Crystal  Symmetry  System  Method  Total magnetization of the cell [Bohr magnetons]  Maximum atom-resolved spin moment [Bohr magnetons]
CaBiO3  R3  Sn substituting for Bi (site 1 of 2), 1 in 6  r²SCAN+D3(BJ)-ATM  1  0.172
CrOF3  P41  V substituting for Cr, 1 in 8  PBEsol  7  0.814